First-principles data

formula & space group & case & functional & remark & result \\
\hline
Zn$_{2}$HgSe$_{2}$Te & Cm & - & HSE & - & calculated direct band gap 0.323 eV; reciprocal of the direction-averaged inverse hole effective mass 0.154 m0 \\
InAl$_{2}$NAs$_{2}$ & I$\bar{4}$m2 & +3% equibiaxial strain in (001) & r²SCAN & - & volume per atom 19.5 Å³ per atom \\
Ti$_{2}$Rh & I4/mmm & +0.5% equibiaxial strain in (100) & GGA-PBEsol & without LO-TO splitting & top zone-centre optical mode 343 cm⁻¹ \\
CaPdCu$_{4}$ & F$\bar{4}$3m & - & PET-OMAD-S (machine-learned potential) & - & G$_{H}$ 44.63 GPa; Young's modulus (Voigt–Reuss–Hill average) 118.0 GPa; elastic stiffness coefficient c$_{11}$ 161.0 GPa; elastic stiffness coefficient c$_{12}$ 85.09 GPa; elastic stiffness coefficient c$_{44}$ 49.74 GPa; Poisson's ratio ν$_{H}$ in the Hill approximation 0.322 \\
Ba3HfTi2O9 & P-3m1 & - & HSE06+BSE & - & binding energy E$_{b}$ of the lowest-energy direct exciton 0.572 eV; optical gap (lowest bright exciton) 3.314 eV; BSE refractive index at 589 nm 2.389 \\
Ba$_{2}$LiAgP$_{2}$ & C2/m & - & GGA-PBEsol & - & incompressibility 50 GPa \\
Ca$_{2}$Sn$_{3}$PbTe$_{6}$ & C2 & - & vdW-DF3-opt1 & doubtful: it includes the strain energy of another functional's geometry & alloy formation enthalpy from the Immm parent compounds CaPb$_{2}$Te$_{3}$ and CaSn$_{2}$Te$_{3}$ 0.751 meV atom⁻¹ \\
Co$_{2}$Sn$_{3}$Pb & Fmm2 & P = 2 GPa & r2SCAN+SOC & - & calculated band-gap energy 0.00 eV \\